DFT results

| formula | space group | case | functional | remark | result |
|---|---|---|---|---|---|
| wurtzite zinc oxide | - | substitutional niobium on the zinc site (Nb_{Zn}) | DD-RSH-CAM | - | FWHM at 300 K of the luminescence from hole capture by a centre of charge +2 0.81 eV |
| SiO2 on Si(001) under 1.5% biaxial tension | - | interstitial H (charge -1; 5.3 Å into the amorphous SiO2 from the interface; nearest its centre are H at 0.0 Å, Si at 1.5 Å and O at 2.2 Å) in a stack | PBEsol on HSE06 geometries | atoms' shifts narrowly missed their lab check; one small model of the interface | initial-state shift in the 2p binding energy of one silicon atom caused by the defect centered 3.5 Å away -1.51 eV; initial-state shift in the 1s binding energy of one oxygen atom caused by the defect centered 3.7 Å away -0.54 eV; initial-state shift in the 1s binding energy of one oxygen atom caused by the defect centered 3.8 Å away -0.89 eV; initial-state shift in the 1s binding energy of one oxygen atom caused by the defect centered 3.9 Å away -0.52 eV; defect-induced Si 2p core-level binding energy shift (initial-state approximation, single atom at 3.9 Å from the defect centre, lower-valued of 2 groups there) -1.00 eV; initial-state Si 2p BE shift due to the defect for the atom with the higher of 2 distinct values 3.9 Å from its center -0.46 eV |
| α-Al2O3 | R-3c | V on Al's site, charge -1, 3 unpaired electrons, no free-carrier scattering, averaged over directions | HSE06 (partly with r2SCAN force constants) + T-matrix and Boltzmann transport | the same calculation in r2SCAN missed its lab check on dopants that give free carriers; the defect's scattering is probably a little low; leaves out scattering by the defect's spin or reorientation | critical defect density nc for a 10% loss of lattice thermal conductivity (LTC) at 300 K 8.8e+19 cm⁻³ |
| gaseous Co(O)H | - | name: hydridooxocobalt | CCSD(T)//ωB97X-D3(BJ) | not checked against measurements | adiabatic ionization energy (rearranged cation) 6.81 eV; EA_vert 2.22 eV; EA_adiab 2.23 eV; VDE of the anion 2.46 eV |
| H_i in a melt-quenched a-InGaZnO4 model, dT/dt = -270 K/ps during the quench | - | 168-atom model no. 8 | HISS | a learned potential made the glass; not checked against measurements | (+1/-1) transition level below the conduction band minimum (most stable site for each charge state, hydride only for charge -1) -0.54 eV; E_CBM − ε(+1/-1), each charge state in its own ground-state site -0.06 eV |
| H-passivated GaP(001) with a 2×2 reconstruction | - | reaction In(CH3)3(g) + H* → In(CH3)2* + CH4(g) (exchange with a surface group; the molecule's C atom bonds to the surface group's H atom, and the rest of the molecule stays on the surface) at a surface P atom, one H per dimer, 1.18 nm² cell | ωB97M-V//r2SCAN+rVV10 | not checked against measurements | barrier height referenced to the adsorbed state 1.13 eV; relative energy of the transition state (zero = separated reactants) 0.14 eV; reverse barrier from the adsorbed products 1.91 eV; overall energy barrier including desorption (largest rise from any state to a later one) 1.13 eV |
| clean (100) surface of silicon with p(2×2) ordering of buckled dimers | - | Cl atom (in Cl5Si2; bonded to Si; Cl-Si 2.07 Å; one of 4 alike) of reacted Si2Cl6 (split into Cl5Si2 (on Si) and Cl (on Si)), adsorbed at an areal density of 0.85/nm² | r2SCAN on r2SCAN+rVV10 geometries | other products may be lower | Bader atomic charge q(Cl) in the electronic ground state -0.75 e; Bader charge on core-ionised Cl, counting the hole's positive charge -0.03 e; number of electrons gained by the adsorbate on core-hole formation from Bader analysis, which overestimates the charge transfer 0.35; CLS_max − CLS_min for Cl 2p3/2 over like atoms (initial state) 0.16 eV |
| polar o-phase of Hf0.5Zr0.5O2 (Pca2₁) | - | ε = -2% (biaxial), (111) film, Hf16Zr16O64 SQS supercell, uniform P reversal, oxygen moving across the cation planes via a Pbcm structure | LDA | not checked against measurements | c-axis spontaneous polarization, half the polarization change on switching 64.9 μC cm⁻² |